First-principles data

Task: estimate the HSE06 result for monoclinic Rb2CeBr4F2 (C2/m, No. 12).
Answer: calculated smallest direct gap 2.63 eV

Q: What does r2SCAN give for trigonal Li2CoAlO4 (P-3m1, No. 164)?
A: The calculated smallest direct gap is 2.12 eV.

Task: estimate the HSE06 result for monoclinic ordered Cs0.5Rb0.5Sn (C2/c, No. 15).
Answer: calculated smallest direct gap 1.42 eV

Q: What does HSE06 give for cubic Rb2NaCuCl6 (Fm-3m, No. 225)?
A: The calculated smallest direct gap is 1.55 eV and the density is 2.95 g/cm3.

Task: estimate the HSE06 result for orthorhombic Fe2OsAs6 (Pnnm, No. 58).
Answer: calculated smallest direct gap 1.52 eV

Task: estimate the HSE06 result for monoclinic K2CrTe2 (C2/m, No. 12).
Answer: calculated smallest direct gap 0.62 eV

Q: What does PBE give for orthorhombic CsCuS (Cmcm, No. 63)?
A: The calculated smallest direct gap is 1.63 eV.

Q: What does HSE06 give for tetragonal Hg2SiO4 (I41/a, No. 88)?
A: The calculated smallest direct gap is 4.50 eV, the density is 6.36 g/cm3 and the energy relative to the most stable decomposition products is 15 meV/atom.

Task: estimate the HSE06 result for tetragonal Rb2LiScSb2 (P-4m2, No. 115).
Answer: calculated smallest direct gap 2.17 eV

Q: What does HSE06 give for monoclinic aluminium metaborate (C2, No. 5)?
A: The calculated smallest direct gap is 7.97 eV.

Q: What does HSE06 give for tetragonal CsAg2As (I41/amd, No. 141)?
A: The calculated smallest direct gap is 1.33 eV.

Q: What does HSE06 give for trigonal LiTlGe2O6 (P-31c, No. 163)?
A: The calculated smallest direct gap is 2.53 eV.

Q: What does HSE06 give for tetragonal CsZn4As3 (P4/mmm, No. 123)?
A: The calculated smallest direct gap is 0.55 eV, the density is 5.41 g/cm3 and the energy relative to the most stable decomposition products is -46 meV/atom.

Q: What does PBEsol give for cubic Ra2AcBiO6 (Fm-3m, No. 225)?
A: The calculated smallest direct gap is 2.36 eV.

Task: estimate the r2SCAN result for trigonal trilithium nitride (P-3c1, No. 165).
Answer: calculated smallest direct gap 1.82 eV

Q: What does HSE06 give for LaF4 (P-6)?
A: The calculated smallest direct gap is 5.53 eV.

Task: estimate the HSE06 result for orthorhombic Si2H6S (Pnn2, No. 34).
Answer: calculated smallest direct gap 5.30 eV

Task: estimate the HSE06 result for Li2CaGeO4 (I-4).
Answer: calculated smallest direct gap 5.83 eV

Q: What does r2SCAN+U give for rhombohedral Ni9O8F2 (R-3m, No. 166)?
A: The calculated smallest direct gap is 3.63 eV.

Task: estimate the r2SCAN result for cubic ZnPt(CN)6 (Fm-3m, No. 225).
Answer: calculated smallest direct gap 5.60 eV

Q: What does HSE06 give for α-phosphorus(V) nitride (C2/c, No. 15)?
A: The calculated smallest direct gap is 5.33 eV.

Q: What does HSEsol give for Rb2CuInCl6 (Fm-3m)?
A: The calculated smallest direct gap is 1.37 eV, the density is 3.71 g/cm3 and the energy relative to the most stable decomposition products is 16 meV/atom.

Q: What does HSE06+D3 give for monoclinic MgH2SO4F2 (P21/c, No. 14)?
A: The calculated smallest direct gap is 8.49 eV, the density is 2.29 g/cm3 and the energy relative to the most stable decomposition products is 52 meV/atom.

Q: What does HSE06 give for orthorhombic YCuS2 (P212121, No. 19)?
A: The calculated smallest direct gap is 2.10 eV.